When La2Mn3Cu9As7 (P-6, #174) is calculated with DFT-r2SCAN, the ΔEf is -0.42 eV atom⁻¹.

When SrPtGa (Pnma) (no spin) is calculated with DFT-r2SCAN, the ΔEf is -0.87 eV atom⁻¹.